DFT results

[r²SCAN+rVV10] orthorhombic CdBe₂Se₃ (100) in No. 36: surface energy = 0.55 J m⁻²
[r²SCAN] HgZnSeS in R3m, (11-20) surface: surface energy = 0.17 J m⁻²
[PBEsol] Pt2Si in I4/mmm, (112) surface: surface energy = 1.64 J m⁻²
[r²SCAN] cubic Zr₂Co₆C (111) in No. 225: surface energy = 2.26 J m⁻²
[r²SCAN] Mg2Si2As3P in C2, (30-1) surface: surface energy = 0.78 J m⁻²
[r²SCAN] AlTaO4 in Pbcn, (111) surface: surface energy = 1.48 J m⁻²
[r²SCAN] CuCdGaS3 in Cm, (010) surface: surface energy = 0.44 J m⁻²
[r²SCAN+rVV10] orthorhombic Y₃SiTe₂ (010) in No. 71: surface energy = 0.70 J m⁻²